DFT results

LAK on r2SCAN geometries gives an O atom (bonded to 2 In and 2 Zn at 1.98 to 2.22 Å) in amorphous In-Ga-Zn-O (In:Ga:Zn = 2:1:3) (defect-free, melt-quenched sample 7) (remark: such values missed their lab check; a learned potential made the glass) a ¹⁷O quadrupole coupling constant (C_Q) of -2.75 MHz.
LDA predicts that Mg-doped polar orthorhombic Hf0.5Zr0.5O2 (Pca2₁) with Mg on 3.12% of cation sites and charge-compensating vacancies on 1.56% of O sites ((001) epitaxial film, biaxial strain of +3%, alloy modelled by one Zr16Hf15MgO63 SQS, spatially uniform switching by oxygen transit through the metal planes, via Pbcm) (remark: not checked against measurements) has an energy barrier for polarization reversal of 139.0 meV per formula unit, an E_reversed − E_initial (dopants fixed in place) of 0.4 meV per formula unit and a switched charge density along c divided by two (P_s) of 68.8 μC/cm².
r²SCAN gives an O atom (bonded to 1 In and 3 Ga; to 3 Ga without the defect; 2.98 Å from the defect) at an O vacancy (charge +2; the missing O was bonded to 1 In and 3 Ga; nearest metals Ga at 2.1 Å, Ga at 2.2 Å, Ga at 2.3 Å, In at 2.5 Å and Ga at 3.1 Å) in amorphous In-Ga-Zn oxide (In:Ga:Zn = 1:4:1) (remark: not checked against measurements; a learned potential made the glass; includes a lasting rearrangement of the glass; without the cell's charged background, about 0.2 eV higher per unit of positive charge; with the core hole its sign may differ) an initial-state O 1s core-level binding energy shift relative to the O average in the defect-free film of 0.72 eV and a change in the atom's initial-state O 1s binding energy on introducing the defect of 0.56 eV.
r2SCAN+rVV10 gives the band of the C-O stretch of CO bonded to Ru (the lower in wavenumber of 2 such; one mode per cell) at the reacting site after the step Ru(dmbd)(CO)3 → Ru(dmbd)(CO)2* + CO* (dmbd = 2,3-dimethylbutadiene) on bare Al(111) (1.1 nm² cell) (remark: such values missed their lab check in r2SCAN+rVV10; the product may have lower forms) an ω_harm of 1960 1/cm and a harmonic freq. (deuterated, H → D) of 1960 1/cm.
r²SCAN predicts that an O atom (bonded to 3 Ga; 2.83 Å from the defect) at an O vacancy holding two H (charge +2; as one H on metal and a hydroxyl; the missing O was bonded to 2 Ga and 1 Zn; nearest metals Ga at 1.7 Å, Zn at 2.0 Å, Ga at 2.5 Å, Zn at 2.9 Å and Ga at 3.1 Å) in a-Ga-Zn-O (cation ratio Ga:Zn = 2:1) (remark: not checked against measurements; a learned potential made the glass; includes a lasting rearrangement of the glass; without the cell's charged background, about 0.2 eV higher per unit of positive charge; with the core hole its sign may differ) has an initial-state O 1s core-level binding energy shift relative to the O average in the defect-free film of 0.10 eV and a change in the atom's initial-state O 1s binding energy on introducing the defect of 0.00 eV.
LAK on r2SCAN geometries predicts that an O atom (neighbours Ga at 1.85 Å (which has 4 O), Zn at 2.02 Å (4 O), Ga at 2.15 Å (6 O), In at 2.17 Å (5 O); 3.77 Å from the defect) at an O vacancy (charge +2; the missing O was bonded to 1 In, 2 Ga and 1 Zn; nearest metals In at 2.0 Å, Ga at 2.0 Å, Zn at 2.2 Å, Ga at 2.4 Å and Ga at 3.4 Å) in amorphous In-Ga-Zn-O (In:Ga:Zn = 2:3:1) (remark: such values missed their lab check; a learned potential made the glass; includes a lasting rearrangement of the glass) has a ¹⁷O quadrupole coupling constant (C_Q) of -2.06 MHz and an EFG tensor asymmetry of 0.26.
HSE gives Ga-site Sn near the a-HfO2/a-InGa3Zn2O8 interface (5-coordinated site (all O) in amorphous InGa3Zn2O8, 1.4 Å away from interface 1) (remark: one site in one model; shallow levels aren't counted; includes a wider rearrangement of the stack; a lower state of another sort isn't counted) a q for E_VBM ≤ E_F ≤ E_CBM in a-InGa3Zn2O8 of 1 e.
TASK predicts that a Ga vacancy near the interface of Si3N4 on polar Al0.25Ga0.75N (cation-polar (0001) Al0.25Ga0.75N/Si3N4 interface #1, site 3.2 Å into Al0.25Ga0.75N) (remark: one site in one model; a metastable level in HSE06; the defect moves or rebonds away from this site; includes a wider rearrangement of the stack; the same calculation in HSE06 missed its lab check) has a trap energy E_T − E_V for the +3/+2 transition, with respect to the Al0.25Ga0.75N valence band of 0.63 eV.
LAK on r2SCAN geometries gives a Ga atom (bonded to 4 O at 1.83 to 1.88 Å) (the higher in coupling of 2 such) in amorphous In-Ga oxide (In:Ga = 1:2) (defect-free, quenched sample 3) (remark: such values missed their lab check; a learned potential made the glass) a ⁷¹Ga C_Q of 6.7 MHz.
r²SCAN gives Os diffusion via vacancies in trinickel silicide (Ni3Si) in Pm-3m, No. 221 (occupying the Ni lattice site, associated with a missing Ni atom) (remark: this method missed its lab check) an activation energy for diffusion with a frozen-in vacancy concentration of 1.29 eV.
LAK on r2SCAN geometries predicts that O-doped 4H-SiC (P6₃mc, 3.0×10²¹ cm⁻³, 6.25% of C sites substituted) (neutral dopants in a periodic supercell, hexagonal site with 4 Si neighbours, lattice fixed at the undoped host's r2SCAN values, site symmetry m, without spin-orbit coupling) (remark: not checked against measurements; the structure may be peculiar to so small a cell; another form is close in energy, and other methods may prefer it) has a calculated average position of the impurity-derived gap band with respect to the valence band top of 1.38 eV, a calculated in-gap impurity band minimum (energy above the VBM) of 0.36 eV, a calculated energy above the VBM of the top of the impurity band in the bandgap of 1.87 eV, a degree of filling of the impurity band in the forbidden gap of 100 %, a fraction of the in-gap impurity band localized on O of 5 % and a percentage of the dopant-induced band in the gap residing on the atoms next to oxygen of 44 %.
ωB97M-V/C-PCM//B3LYP-D4 predicts that the cleavage of the Hf–O bond by aqueous HF2⁻ in the Hf(OH)3-OHf(OH)3 cluster model of HfO2 (explicit solvation by 3 further H2O, 1 mol dm⁻³ etchant, mechanism in which the metal first coordinates the new ligand) (remark: this method missed its lab check; the metal has fewer neighbors than in many solids, so may react far more easily than its film; the metal may hold too few waters; ωB97M-V's barriers on metals are below measured ones; forms with a further bridge, which can be much lower, were left out) has an effective activation Gibbs energy at 25 °C (maximum rise above the lowest preceding minimum, reactants included) of 68.3 kJ mol⁻¹ and a log10 of the Eyring rate constant per bond (s⁻¹) at 25 °C and 1 M etchant of 0.8.